Simulation summary

| compound | symmetry | case | theory | remark | substitution energy [eV] |
|---|---|---|---|---|---|
| Zr₂BiAs | P6₃/mmc | Sb dopant on a Bi site, 1/8 substitution | r2SCAN | - | -0.66 |
| Cs₅Nb₂S₄Cl₉ | Immm | vanadium dopant on a Nb site, 1/4 substitution | WC | doubtful: it includes the strain energy of another functional's geometry | 1.29 |
| Sc₂ZnVO₆ | P1 | F dopant on an O site (site 3 of 6), 1/18 substitution | HSE06 | - | -1.02 |
| NbMo2ReS8 | Pmm2 | F substituting for S (next to 1 Mo and 2 Nb), 1 in 16 | r2SCAN+D3(BJ) | - | -2.08 |
| B20 ruthenium monosilicide | - | Mn dopant on a Si site, 1/16 substitution | PBEsol | - | 1.93 |
| ε-indium monoselenide | - | Cd dopant on an In site (site 2 of 2), 1/16 substitution | PET-OMat-S+D3(BJ) (machine-learned potential) | - | 0.53 |
| Sr₃Ag₁₁ | C2/m | Y dopant on a Sr site (16-fold site), 1/6 substitution | PET-MAD-S 1.6 (machine-learned potential) | - | 0.07 |
| Zr3S2Te4 | P3m1 | Bi substituting for Zr (site 2 of 3), 1 in 12 | HSE06+D3(BJ) | - | 3.83 |
| Mg₂InBi | P4/mmm | As dopant on a Bi site, 1/8 substitution | r2SCAN+SOC | doubtful: it includes the strain energy of another functional's geometry | -0.35 |
| In₂Ga₅Sb₇ | P1 | Sn dopant on a Sb site (site 5 of 7), 1/14 substitution | AM05 | doubtful: it includes the strain energy of another functional's geometry | 0.60 |
| bridgmanite (MgSiO3) | Pnma | Bi substituting for Mg, 1 in 8 | PET-OMat-S (machine-learned potential) | - | 7.04 |
| BaEu₂NiO₅ | Immm | La dopant on a Ba site, 1/4 substitution | r2SCAN | doubtful: it includes the strain energy of another functional's geometry | -1.92 |
| CoSn₂ (cobalt distannide) | I4/mcm | Ge dopant on a Co site, 1/8 substitution | LDA | doubtful: it includes the strain energy of another functional's geometry | 1.69 |
| BaAuZn2Ge | I4mm | Cd substituting for Au, 1 in 5 | PBEsol+D3(BJ) | doubtful: it includes the strain energy of another functional's geometry | 0.75 |
| stannite Cu₂HgSnTe₄ | - | Sb dopant on a Sn site, 1/4 substitution | HSE06 | doubtful: it includes the strain energy of another functional's geometry | 1.04 |
| Pd2Si | P31m | Ni substituting for Pd (4-fold site), 1 in 18 | PET-OMat-S (machine-learned potential) | - | 0.27 |